Computed values

## amorphous phase of In-Ga-Zn-O with 2:3:1 cation stoichiometry, O atom (bonded to 1 In and 2 Ga; 3.72 Å from the defect) at interstitial H (charge +1; as a hydroxyl; nearest metals Ga at 2.4 Å, Ga at 2.5 Å, Ga at 3.2 Å, Ga at 3.2 Å and In at 3.5 Å)
r2SCAN meta-GGA results
remark: not checked against measurements; a learned potential made the glass; includes a lasting rearrangement of the glass; without the cell's charged background, about 0.2 eV higher per unit of positive charge; with the core hole its sign may differ
ΔE_B(O 1s, initial state) with respect to the pristine-film O average: 0.48 eV
defect-induced initial-state shift in the O 1s binding energy of the same atom: 0.23 eV

## gas-phase reaction Al(C2H5)2Cl + HCl → Al(C2H5)Cl2 + C2H6
r2SCAN-D4//ωB97X-D3(BJ) results
remark: the same calculation in ωB97M-V missed its lab check on activation energies
enthalpy of the singlet transition state relative to the separated reactants at 298 K: -18.4 kJ mol⁻¹